crystal & case & theory & remark & optical permittivity perpendicular to c & optical permittivity along c \\
\hline
wz-GaN with a cation-site La concentration of 33.3% & (0001) film at +3% biaxial strain, one quasi-random Ga32La16N48 cell & r²SCAN+rVV10 & this method missed its lab check & 6.99 & 6.78 \\
wz-Al₀.₈₃Sc₀.₁₇N with a cation-site Ga concentration of 8.33% & stress-free, one quasi-random Al36Sc8Ga4N48 cell & GGA-PBEsol & the same calculation in r2SCAN+rVV10 missed its lab check & 5.09 & 5.34 \\
wurtzite GaN with Zn on 8.33% of the cation sites and O on 8.33% of the anion sites & stress-free, one quasi-random Ga44Zn4N44O4 cell & LDA & the same calculation in r2SCAN+rVV10 missed its lab check & 5.60 & 5.78 \\
Zn/Hf co-substituted wurtzite Al₀.₇₅Sc₀.₂₅N with cation-site fractions of 2.08% Zn and 2.08% Hf & stress-free, one quasi-random Al34Sc12HfZnN48 cell & HSE & the same calculation in r2SCAN+rVV10 missed its lab check & 4.68 & 4.88 \\
Zr-doped wurtzite GaN with Zr on 18.8% of cation sites and charge-compensating vacancies on 6.25% of cation sites & stress-free, one quasi-random Ga36Zr9N48 cell & r²SCAN+rVV10 & this method missed its lab check & 5.86 & 6.03 \\
Zn/Si co-substituted wurtzite Al₀.₇₅Sc₀.₂₅N with cation-site fractions of 4.17% Zn and 4.17% Si & stress-free, one quasi-random Al32Sc12Si2Zn2N48 cell & HSE & the same calculation in r2SCAN+rVV10 missed its lab check & 4.66 & 4.86 \\
wurtzite Al0.83Sc0.17N with Gd on 16.7% of the cation sites & stress-free, one quasi-random Al32Sc8Gd8N48 cell & LDA & the same calculation in r2SCAN+rVV10 missed its lab check & 5.66 & 5.80 \\
Mg/Si co-substituted wurtzite AlN with cation-site fractions of 8.33% Mg and 8.33% Si & (0001) film at +3% biaxial strain, one quasi-random Al40Mg4Si4N48 cell & GGA-PBEsol & the same calculation in r2SCAN+rVV10 missed its lab check & 4.68 & 4.88 \\